Calculated properties

Compound, Symmetry, Case, Method, Remark, Energy of substitution [eV]
Cu3SbS4, Pmn21, "In substituting for Sb, 1 in 4", r2SCAN+D3(BJ), doubtful: it includes the strain energy of another functional's geometry, -1.36
Zr3AlC, Cmcm, "Hf substituting for Zr (15-fold site), 1 in 18", PET-OMat-S (machine-learned potential), -, 0.01
BiSc₄Te₃, "I4/mmm, #139", "bismuth-site indium, 1 of 4 replaced", r²SCAN, -, 0.58
Bi₂Ni₄Zr₃Sb₂, "Fmm2, #42", "zirconium-site niobium (site 2 of 2), 1 of 9 replaced", r²SCAN, -, 1.71
InPt₂MgBa, "I-4m2, #119", "indium-site germanium, 1 of 5 replaced", LDA, doubtful: it includes the strain energy of another functional's geometry, -0.13
hexagonal tantalum diboride, -, "boron-site tellurium, 1 of 16 replaced", HSE06, -, 11.05
A15 SnMo₃, -, "molybdenum-site manganese, 1 of 24 replaced", MACE-MPA-0 (machine-learned potential), -, 0.40
Ag2ClF2, Fddd, "Te substituting for Cl, 1 in 6", r²SCAN, -, 1.03
3R graphite (carbon), -, "lithium at a substitutional site, 1 of 64 replaced", TM, doubtful: it includes the strain energy of another functional's geometry, 6.70
AlCuPt₂, "P4/mmm, #123", "aluminum-site sodium, 1 of 8 replaced", MACE-MPA-0 (machine-learned potential), -, 2.44
ScSi₂NbO₈, "I-4, #82", "silicon-site gallium (site 2 of 2), 1 of 4 replaced", MACE-MPA-0+D3(BJ) (machine-learned potential), -, 3.91
Al₁₂W, "Im-3, #204", "aluminum-site mercury, 1 of 24 replaced", PET-OMAD-S (machine-learned potential), -, 0.45